Simulation summary

When crystalline germanium (Fd-3m) with 3.4×10²⁰ cm⁻³ of vanadium impurities occupying 0.781% of the lattice sites (regularly spaced neutral dopants, constrained to the pristine r2SCAN cell, no SO coupling, CBM assigned to the L point) is calculated with r2SCAN (remark: not checked against measurements), the share of the conduction band edge on V is 0.2 % and the spin splitting of the conduction band edge (minority minus majority) is 0.003 eV.